Simulation summary

Task: estimate the LAK + Landauer transport result for the CsCl-type RuAl(110) / 7.9 Cl atoms per nm² / CsCl-type RuAl(110) junction (listed from the bottom up, close-packed rows parallel) (remark: the same calculation in r2SCAN missed its lab check on sharp joins of pure metals; an idealized interface).
Answer: RA product 4.85 fΩ m², electron reflection coefficient R (mean) 86.8 % and area-normalized Landauer conductance 0.1791 ×10¹⁵ S/m²